r²SCAN+rVV10 run on 5-cation-layer free-standing (111) slab of cubic P-43m ZrO2, at -6% biaxial strain, bare, held to its symmetry (remark: not checked against measurements; keeps its phase only while its symmetry is held) finished: ⟨dM–O⟩ for μ_3-O at the negative polar surface = 2.16 angstrom, mean atoms-in-molecules (AIM) charge per O atom bonded to 3 cations at the negative (P−) polar face = -1.33 e, ⟨dM–O⟩ for μ_4-O at the negative polar surface = 2.22 angstrom, mean atoms-in-molecules (AIM) charge per O atom bonded to 4 cations at the negative (P−) polar face = -1.34 e